Calculated properties

| crystal | symmetry | method | mean atomic volume [Å³/atom] |
|---|---|---|---|
| monoclinic ZnWO3 | C2/m | r2SCAN+U | 11.9 |
| monoclinic Y3CoFe3O10 | C2/m | r2SCAN | 12.4 |
| trigonal MnInO2(BO3) | P3c1 | r2SCAN+U | 10.0 |
| tetragonal Mg2Si3Te4S4 | I-42m | r2SCAN+rVV10 | 32.4 |
| triclinic Sr4O2(SO4)S | P1 | r2SCAN | 18.1 |
| trigonal Cr9Te | P-3m1 | r2SCAN+rVV10 | 15.1 |
| tetragonal Li3In2Se4F | I-4m2 | r2SCAN | 22.1 |
| triclinic VSb2Se7 | P-1 | r2SCAN+rVV10 | 26.4 |
| NiSnO3 | R-3 | r2SCAN+U+rVV10 | 11.1 |
| monoclinic MoSi2O7 | P21 | r2SCAN+rVV10 | 12.7 |
| tetragonal LaGeP2 | P4/mbm | r2SCAN+rVV10 | 20.7 |
| orthorhombic CaMnTiN3 | Pnma | r2SCAN+rVV10 | 10.8 |